Relaxed structures from a DFT study of Ta at the Σ13 (431)[-111] symmetric tilt grain boundary in fcc Cu

They can include metastable forms and reference structures, such as a clean host or a free molecule. Learned potentials proposed many of the starting structures, and made any amorphous part.

A slab (Cu203Ta), relaxed in r2SCAN with the first 30 atoms held:
204
Lattice="8.2576 5.2632 0 -2.0644 10.5264 0 0 0 36.46" pbc="T T F"
Cu -0.029 3.389 15.951
Cu 2.035 8.652 15.951
Cu 4.101 13.914 15.951
Cu 2.105 2.071 16.213
Cu 4.17 7.334 16.213
Cu 6.234 12.597 16.213
Cu 0.033 5.803 16.358
Cu 6.226 5.803 16.358
Cu 2.098 11.066 16.358
Cu -0.005 1.479 17.526
Cu 4.051 5.285 17.508
Cu 2.059 6.742 17.526
Cu -0.078 10.548 17.508
Cu 6.115 10.548 17.508
Cu 4.125 12.004 17.526
Cu 4.105 2.859 17.551
Cu 1.799 4.215 17.596
Cu -0.025 8.122 17.551
Cu 6.169 8.122 17.551
Cu 3.864 9.479 17.596
Cu 5.928 14.742 17.596
Cu 0.005 5.762 18.693
Cu 6.199 5.762 18.693
Cu 2.071 11.025 18.693
Cu 2.086 2.026 18.859
Cu 4.151 7.29 18.859
Cu 6.215 12.553 18.859
Cu -0.052 3.346 19.14
Cu 2.012 8.609 19.14
Cu 4.077 13.871 19.14
Cu 0.123 10.031 6.407
Cu 6.223 10.077 6.491
Cu 4.271 4.779 6.582
Cu 4.202 13.866 6.574
Cu -0.014 3.387 6.794
Cu 2.099 8.614 6.78
Cu 1.993 1.911 7.047
Cu 4.128 7.218 7.096
Cu 6.224 12.499 7.085
Cu 6.31 5.931 7.195
Cu 0.013 5.811 7.384
Cu 2.078 11.037 7.363
Cu 6.269 14.961 7.572
Cu 2.059 4.368 7.706
Cu 4.131 9.615 7.699
Cu 4.057 2.863 8.004
Cu 0.006 8.217 8.037
Cu 6.175 8.232 8.063
Cu 4.12 12.013 8.319
Cu -0.015 1.543 8.429
Cu 2.026 6.798 8.411
Cu 4.045 5.464 8.845
Cu 0.008 10.665 8.774
Cu 6.188 10.681 8.813
Ta 6.183 4.027 8.949
Cu 2.081 9.244 9.149
Cu 0.003 3.993 9.16
Cu 2.053 2.564 9.498
Cu 4.125 7.86 9.522
Cu 6.227 13.107 9.495
Cu 0.027 6.42 9.846
Cu 6.199 6.474 9.845
Cu 2.088 11.676 9.828
Cu 2.059 4.99 10.219
Cu 4.147 10.276 10.191
Cu 6.227 15.546 10.193
Cu 4.112 3.568 10.523
Cu 0.019 8.851 10.516
Cu 6.197 8.872 10.54
Cu 0.014 2.179 10.918
Cu 2.079 7.428 10.906
Cu 4.149 12.693 10.879
Cu 0.04 11.291 11.242
Cu 4.15 6.024 11.262
Cu 6.219 11.299 11.253
Cu 0.014 4.597 11.597
Cu 6.21 4.597 11.577
Cu 2.09 9.856 11.583
Cu 2.057 3.178 11.979
Cu 4.136 8.449 11.974
Cu 6.199 13.722 11.96
Cu 0.027 7.034 12.295
Cu 6.224 7.034 12.304
Cu 2.102 12.293 12.292
Cu 0.041 0.359 12.665
Cu 2.1 5.613 12.671
Cu 4.166 10.875 12.664
Cu 4.135 4.173 12.949
Cu 0.011 9.442 12.943
Cu 6.202 9.444 12.956
Cu 0.01 2.782 13.409
Cu 2.082 8.04 13.396
Cu 4.149 13.308 13.391
Cu 2.108 1.383 13.712
Cu 4.171 6.648 13.715
Cu 6.231 11.914 13.709
Cu 0.045 5.202 14.011
Cu 6.237 5.197 14.013
Cu 2.111 10.46 14.004
Cu 2.051 3.799 14.469
Cu 4.115 9.065 14.473
Cu 6.182 14.326 14.459
Cu 0.028 7.642 14.769
Cu 6.218 7.643 14.777
Cu 2.095 12.903 14.768
Cu 0.075 0.944 15.129
Cu 2.139 6.21 15.134
Cu 4.202 11.478 15.127
Cu 4.162 4.746 15.291
Cu 0.035 10.012 15.291
Cu 6.225 10.015 15.294
Cu 4.114 4.696 19.725
Cu -0.016 9.959 19.724
Cu 6.179 9.96 19.725
Cu 0.039 0.893 19.913
Cu 2.104 6.156 19.914
Cu 4.168 11.419 19.914
Cu 0.002 7.592 20.292
Cu 6.194 7.593 20.29
Cu 2.065 12.856 20.291
Cu 2.02 3.752 20.602
Cu 4.084 9.015 20.603
Cu 6.148 14.279 20.6
Cu 0.003 5.146 21.045
Cu 6.195 5.145 21.046
Cu 2.066 10.409 21.045
Cu 2.07 1.327 21.339
Cu 4.135 6.59 21.34
Cu 6.2 11.854 21.339
Cu -0.011 2.723 21.667
Cu 2.053 7.987 21.667
Cu 4.117 13.249 21.668
Cu 4.108 4.129 22.089
Cu -0.021 9.392 22.088
Cu 6.173 9.392 22.088
Cu 0.001 0.3 22.384
Cu 2.067 5.564 22.385
Cu 4.13 10.827 22.386
Cu -0.005 6.976 22.759
Cu 6.188 6.976 22.757
Cu 2.059 12.24 22.758
Cu 2.045 3.132 23.09
Cu 4.109 8.395 23.091
Cu 6.173 13.659 23.09
Cu -0.012 4.542 23.464
Cu 6.181 4.542 23.465
Cu 2.052 9.805 23.464
Cu 4.12 5.969 23.802
Cu -0.01 11.232 23.801
Cu 6.183 11.232 23.801
Cu -0.012 2.121 24.142
Cu 2.053 7.384 24.142
Cu 4.117 12.647 24.143
Cu 4.111 3.534 24.515
Cu -0.018 8.797 24.515
Cu 6.175 8.797 24.514
Cu 2.05 4.955 24.848
Cu 4.114 10.219 24.849
Cu 6.178 15.482 24.848
Cu -0.014 6.37 25.208
Cu 6.18 6.37 25.207
Cu 2.051 11.633 25.207
Cu 2.044 2.521 25.557
Cu 4.109 7.784 25.557
Cu 6.173 13.048 25.556
Cu -0.021 3.938 25.914
Cu 6.172 3.938 25.915
Cu 2.043 9.201 25.914
Cu 4.107 5.361 26.258
Cu -0.022 10.624 26.257
Cu 6.172 10.624 26.257
Cu -0.015 1.517 26.605
Cu 2.05 6.78 26.605
Cu 4.114 12.044 26.606
Cu 4.103 2.932 26.952
Cu -0.026 8.195 26.953
Cu 6.167 8.195 26.952
Cu 2.041 4.342 27.29
Cu 4.105 9.605 27.29
Cu 6.17 14.868 27.289
Cu -0.04 5.765 27.641
Cu 6.154 5.765 27.641
Cu 2.025 11.028 27.641
Cu 2.028 1.889 28.057
Cu 4.092 7.152 28.057
Cu 6.157 12.416 28.057
Cu -0.038 3.301 28.392
Cu 2.027 8.564 28.392
Cu 4.091 13.827 28.393
Cu 4.099 4.745 28.736
Cu -0.03 10.008 28.736
Cu 6.163 10.008 28.735
Cu -0.022 0.909 29.057
Cu 2.043 6.172 29.057
Cu 4.107 11.436 29.057
Cu -0.029 7.588 29.365
Cu 6.164 7.588 29.363
Cu 2.035 12.851 29.364
Cu 2.042 3.755 29.656
Cu 4.107 9.018 29.655
Cu 6.171 14.282 29.656
Cu 0.006 5.16 29.958
Cu 6.199 5.16 29.959
Cu 2.07 10.423 29.958

A slab (Cu203Ta), relaxed in r2SCAN with the first 30 atoms held:
204
Lattice="8.2576 5.2632 0 -2.0644 10.5264 0 0 0 36.46" pbc="T T F"
Cu -0.029 3.389 15.951
Cu 2.035 8.652 15.951
Cu 4.101 13.914 15.951
Cu 2.105 2.071 16.213
Cu 4.17 7.334 16.213
Cu 6.234 12.597 16.213
Cu 0.033 5.803 16.358
Cu 6.226 5.803 16.358
Cu 2.098 11.066 16.358
Cu -0.005 1.479 17.526
Cu 4.051 5.285 17.508
Cu 2.059 6.742 17.526
Cu -0.078 10.548 17.508
Cu 6.115 10.548 17.508
Cu 4.125 12.004 17.526
Cu 4.105 2.859 17.551
Cu 1.799 4.215 17.596
Cu -0.025 8.122 17.551
Cu 6.169 8.122 17.551
Cu 3.864 9.479 17.596
Cu 5.928 14.742 17.596
Cu 0.005 5.762 18.693
Cu 6.199 5.762 18.693
Cu 2.071 11.025 18.693
Cu 2.086 2.026 18.859
Cu 4.151 7.29 18.859
Cu 6.215 12.553 18.859
Cu -0.052 3.346 19.14
Cu 2.012 8.609 19.14
Cu 4.077 13.871 19.14
Cu 4.169 4.811 6.5
Cu 0.041 10.075 6.5
Cu 6.234 10.074 6.501
Cu 0.015 3.401 6.796
Cu 2.079 8.665 6.797
Cu 4.143 13.927 6.797
Cu 2.069 1.975 7.096
Cu 4.134 7.238 7.096
Cu 6.198 12.501 7.096
Cu 0.015 5.821 7.394
Cu 6.209 5.821 7.393
Cu 2.08 11.085 7.394
Cu 2.07 4.393 7.724
Cu 4.135 9.656 7.725
Cu 6.199 14.919 7.724
Cu 4.125 2.948 8.061
Cu -0.003 8.212 8.061
Cu 6.19 8.211 8.061
Cu -0.001 1.537 8.404
Cu 2.063 6.801 8.405
Cu 4.128 12.064 8.405
Cu 4.125 5.416 8.816
Cu -0.004 10.68 8.817
Cu 6.189 10.679 8.817
Cu 0.012 3.988 9.158
Cu 6.205 3.988 9.158
Cu 2.077 9.252 9.158
Cu 2.073 2.583 9.515
Cu 4.137 7.846 9.514
Cu 6.202 13.109 9.514
Cu 0.023 6.425 9.844
Cu 6.216 6.425 9.843
Cu 2.088 11.689 9.844
Cu 2.081 5.009 10.208
Cu 4.145 10.272 10.209
Cu 6.21 15.536 10.208
Cu 4.14 3.582 10.53
Cu 0.011 8.846 10.531
Cu 6.205 8.845 10.53
Cu 0.019 2.169 10.908
Cu 2.083 7.433 10.908
Cu 4.148 12.697 10.908
Cu 4.155 6.024 11.25
Cu 0.025 11.287 11.251
Cu 6.218 11.287 11.251
Cu 0.021 4.594 11.588
Cu 6.215 4.595 11.589
Cu 2.086 9.858 11.588
Cu 2.074 3.185 11.974
Cu 4.138 8.448 11.971
Cu 6.202 13.711 11.972
Cu 0.03 7.028 12.297
Cu 6.224 7.028 12.297
Cu 2.095 12.291 12.298
Cu 0.039 0.353 12.669
Cu 2.104 5.617 12.669
Cu 4.168 10.88 12.67
Cu 4.14 4.178 12.953
Cu 0.011 9.441 12.953
Cu 6.205 9.441 12.953
Cu 0.018 2.778 13.396
Cu 2.083 8.042 13.397
Cu 4.147 13.305 13.397
Cu 2.107 1.383 13.717
Cu 4.172 6.647 13.715
Cu 6.236 11.909 13.715
Cu 0.046 5.195 14.009
Cu 6.24 5.195 14.009
Cu 2.11 10.458 14.009
Cu 2.052 3.801 14.469
Cu 4.116 9.063 14.466
Cu 6.18 14.325 14.466
Cu 0.03 7.64 14.77
Cu 6.224 7.641 14.771
Cu 2.094 12.904 14.771
Cu 0.074 0.946 15.131
Cu 2.14 6.209 15.132
Cu 4.203 11.473 15.133
Cu 4.162 4.747 15.293
Cu 0.031 10.01 15.294
Cu 6.226 10.01 15.293
Cu 4.115 4.695 19.722
Cu -0.012 9.961 19.724
Cu 6.178 9.96 19.724
Cu 0.038 0.896 19.916
Cu 2.105 6.158 19.915
Cu 4.169 11.42 19.916
Cu 0 7.593 20.293
Cu 6.195 7.594 20.292
Cu 2.065 12.855 20.289
Cu 2.021 3.756 20.595
Cu 4.085 9.017 20.6
Cu 6.152 14.283 20.597
Cu 0.001 5.14 21.044
Cu 6.196 5.148 21.043
Cu 2.07 10.407 21.043
Cu 2.07 1.328 21.337
Cu 4.138 6.59 21.339
Cu 6.199 11.854 21.339
Cu -0.01 2.724 21.673
Cu 2.055 7.984 21.668
Cu 4.12 13.253 21.662
Cu 4.109 4.13 22.084
Cu -0.017 9.395 22.086
Cu 6.174 9.393 22.091
Cu 0.006 0.303 22.384
Cu 2.063 5.561 22.384
Cu 4.13 10.827 22.389
Cu -0.002 6.968 22.754
Cu 6.193 6.978 22.759
Cu 2.063 12.239 22.751
Cu 2.045 3.13 23.083
Cu 4.114 8.397 23.09
Cu 6.176 13.658 23.087
Cu -0.009 4.538 23.477
Cu 6.184 4.546 23.458
Cu 2.053 9.801 23.467
Cu 4.118 5.971 23.796
Cu -0.002 11.235 23.797
Cu 6.187 11.23 23.8
Cu 2.056 7.379 24.145
Cu 4.118 12.65 24.136
Cu -0.007 2.122 24.154
Cu 4.111 3.539 24.501
Cu -0.017 8.783 24.503
Cu 6.184 8.795 24.522
Cu 2.052 4.95 24.846
Cu 4.118 10.219 24.85
Cu 6.192 15.49 24.838
Cu -0.011 6.359 25.213
Cu 6.174 6.375 25.205
Cu 2.056 11.64 25.195
Cu 6.175 13.048 25.549
Cu 2.048 2.521 25.577
Cu 4.113 7.788 25.559
Cu -0.019 3.931 25.95
Cu 6.187 3.961 25.889
Cu 2.048 9.194 25.91
Cu 4.1 5.374 26.25
Cu -0.009 10.606 26.255
Cu 6.174 10.623 26.26
Cu -0.02 1.511 26.626
Cu 2.04 6.795 26.604
Cu 4.128 12.059 26.591
Cu 4.134 2.953 26.94
Cu -0.036 8.178 26.951
Cu 6.175 8.191 26.97
Cu 2.027 4.378 27.31
Cu 4.129 9.603 27.288
Cu 6.157 14.871 27.281
Cu 2.098 11.011 27.605
Cu -0.059 5.756 27.662
Cu 6.121 5.777 27.652
Cu 4.055 7.191 28.061
Cu 6.145 12.415 28.053
Ta 2.095 1.891 28.209
Cu 1.985 8.601 28.415
Cu 4.092 13.853 28.351
Cu -0.072 3.303 28.485
Cu 4.059 4.797 28.719
Cu -0.113 9.921 28.757
Cu 6.121 10.022 28.761
Cu -0.107 0.874 29.117
Cu 1.997 6.226 29.062
Cu 4.084 11.476 29.067
Cu -0.082 7.548 29.394
Cu 6.101 7.585 29.391
Cu 2.131 13.017 29.544
Cu 4.036 9.072 29.66
Cu 6.095 14.247 29.677
Cu 2.057 3.862 29.817
Cu 1.924 10.597 29.917
Cu 6.105 5.121 29.997
Cu -0.028 5.175 30.001

A slab (Cu203Ta), relaxed in r2SCAN with the first 30 atoms held:
204
Lattice="8.2576 5.2632 0 -2.0644 10.5264 0 0 0 36.46" pbc="T T F"
Cu -0.029 3.389 15.951
Cu 2.035 8.652 15.951
Cu 4.101 13.914 15.951
Cu 2.105 2.071 16.213
Cu 4.17 7.334 16.213
Cu 6.234 12.597 16.213
Cu 0.033 5.803 16.358
Cu 6.226 5.803 16.358
Cu 2.098 11.066 16.358
Cu -0.005 1.479 17.526
Cu 4.051 5.285 17.508
Cu 2.059 6.742 17.526
Cu -0.078 10.548 17.508
Cu 6.115 10.548 17.508
Cu 4.125 12.004 17.526
Cu 4.105 2.859 17.551
Cu 1.799 4.215 17.596
Cu -0.025 8.122 17.551
Cu 6.169 8.122 17.551
Cu 3.864 9.479 17.596
Cu 5.928 14.742 17.596
Cu 0.005 5.762 18.693
Cu 6.199 5.762 18.693
Cu 2.071 11.025 18.693
Cu 2.086 2.026 18.859
Cu 4.151 7.29 18.859
Cu 6.215 12.553 18.859
Cu -0.052 3.346 19.14
Cu 2.012 8.609 19.14
Cu 4.077 13.871 19.14
Cu 4.169 4.81 6.499
Cu 0.04 10.074 6.499
Cu 6.234 10.073 6.5
Cu 0.014 3.4 6.796
Cu 2.079 8.663 6.796
Cu 4.143 13.927 6.797
Cu 2.069 1.974 7.095
Cu 4.133 7.237 7.096
Cu 6.198 12.501 7.096
Cu 0.015 5.82 7.393
Cu 6.208 5.821 7.393
Cu 2.079 11.084 7.393
Cu 2.07 4.393 7.723
Cu 4.134 9.655 7.724
Cu 6.198 14.919 7.723
Cu 4.125 2.948 8.06
Cu -0.004 8.211 8.06
Cu 6.19 8.211 8.06
Cu -0.001 1.537 8.404
Cu 2.063 6.8 8.403
Cu 4.128 12.063 8.404
Cu 4.125 5.415 8.816
Cu -0.004 10.679 8.816
Cu 6.189 10.679 8.816
Cu 0.012 3.988 9.157
Cu 6.205 3.987 9.157
Cu 2.076 9.251 9.157
Cu 2.072 2.582 9.514
Cu 4.137 7.845 9.514
Cu 6.201 13.108 9.514
Cu 0.023 6.425 9.843
Cu 6.217 6.425 9.843
Cu 2.087 11.688 9.843
Cu 2.081 5.009 10.207
Cu 4.145 10.271 10.208
Cu 6.21 15.535 10.207
Cu 4.14 3.582 10.53
Cu 0.011 8.845 10.53
Cu 6.204 8.845 10.53
Cu 0.019 2.169 10.907
Cu 2.083 7.433 10.907
Cu 4.147 12.696 10.907
Cu 0.025 11.286 11.25
Cu 4.154 6.023 11.251
Cu 6.219 11.286 11.251
Cu 0.021 4.594 11.588
Cu 6.214 4.594 11.588
Cu 2.085 9.857 11.588
Cu 2.073 3.184 11.972
Cu 4.138 8.447 11.972
Cu 6.202 13.71 11.971
Cu 0.031 7.028 12.297
Cu 6.224 7.027 12.297
Cu 2.095 12.29 12.297
Cu 0.039 0.353 12.669
Cu 2.103 5.617 12.669
Cu 4.167 10.879 12.668
Cu 4.14 4.177 12.953
Cu 0.011 9.441 12.952
Cu 6.205 9.441 12.953
Cu 0.018 2.778 13.397
Cu 2.083 8.041 13.397
Cu 4.147 13.304 13.396
Cu 2.107 1.383 13.715
Cu 4.171 6.646 13.717
Cu 6.236 11.909 13.715
Cu 0.046 5.195 14.009
Cu 6.239 5.194 14.009
Cu 2.11 10.457 14.009
Cu 2.051 3.8 14.467
Cu 4.116 9.062 14.466
Cu 6.18 14.325 14.465
Cu 0.03 7.64 14.771
Cu 6.223 7.64 14.77
Cu 2.095 12.903 14.77
Cu 0.074 0.946 15.132
Cu 2.139 6.209 15.132
Cu 4.203 11.472 15.131
Cu 4.161 4.745 15.294
Cu 0.032 10.01 15.293
Cu 6.225 10.009 15.294
Cu 4.117 4.698 19.724
Cu -0.015 9.957 19.723
Cu 6.181 9.958 19.725
Cu 0.039 0.894 19.915
Cu 2.104 6.157 19.917
Cu 4.17 11.418 19.914
Cu 0.002 7.592 20.292
Cu 6.194 7.591 20.29
Cu 2.067 12.855 20.29
Cu 2.021 3.755 20.6
Cu 4.086 9.016 20.603
Cu 6.151 14.28 20.602
Cu 0.005 5.148 21.048
Cu 6.197 5.144 21.046
Cu 2.067 10.408 21.045
Cu 2.071 1.327 21.337
Cu 4.133 6.589 21.341
Cu 6.202 11.852 21.34
Cu -0.01 2.726 21.667
Cu 2.055 7.987 21.669
Cu 4.12 13.251 21.663
Cu 4.107 4.126 22.084
Cu -0.019 9.393 22.088
Cu 6.176 9.392 22.088
Cu 0.004 0.302 22.385
Cu 2.066 5.564 22.393
Cu 4.132 10.828 22.384
Cu -0.001 6.979 22.761
Cu 6.19 6.974 22.756
Cu 2.061 12.24 22.756
Cu 2.046 3.132 23.091
Cu 4.112 8.392 23.09
Cu 6.176 13.656 23.089
Cu -0.01 4.544 23.47
Cu 6.181 4.537 23.462
Cu 2.055 9.802 23.469
Cu 4.121 5.961 23.799
Cu -0.006 11.233 23.8
Cu 6.188 11.229 23.804
Cu -0.01 2.124 24.142
Cu 2.055 7.383 24.15
Cu 4.117 12.645 24.139
Cu 4.114 3.531 24.515
Cu -0.015 8.799 24.517
Cu 6.177 8.794 24.514
Cu 4.123 10.218 24.839
Cu 6.178 15.483 24.838
Cu 2.055 4.952 24.855
Cu -0.01 6.369 25.215
Cu 6.182 6.365 25.204
Cu 2.049 11.633 25.203
Cu 6.176 13.05 25.549
Cu 2.046 2.521 25.559
Cu 4.112 7.779 25.553
Cu -0.019 3.936 25.919
Cu 6.175 3.938 25.917
Cu 2.055 9.205 25.916
Cu 4.113 5.356 26.262
Cu -0.025 10.63 26.251
Cu 6.17 10.624 26.266
Cu -0.017 1.515 26.605
Cu 2.06 6.78 26.613
Cu 4.103 12.039 26.617
Cu 0.005 8.212 26.944
Cu 6.17 8.198 26.943
Cu 4.095 2.934 26.962
Cu 2.042 4.342 27.301
Cu 4.1 9.598 27.309
Cu 6.172 14.878 27.28
Cu -0.024 5.767 27.642
Cu 6.154 5.79 27.64
Cu 2.027 11.018 27.657
Cu 6.208 12.432 28.018
Cu 2.024 1.882 28.06
Cu 4.097 7.158 28.053
Cu -0.021 3.285 28.393
Cu 2.028 8.564 28.42
Cu 4.072 13.879 28.386
Cu -0.05 10.009 28.73
Cu 4.088 4.763 28.756
Cu 6.195 9.96 28.758
Cu -0.027 0.896 29.065
Cu 2.044 6.181 29.075
Ta 4.148 11.449 29.172
Cu -0.026 7.594 29.371
Cu 6.17 7.575 29.377
Cu 1.985 12.874 29.396
Cu 2.011 3.778 29.668
Cu 6.136 14.231 29.651
Cu 4.096 8.951 29.762
Cu -0.017 5.172 29.966
Cu 6.192 5.166 29.97
Cu 2.022 10.379 30.051
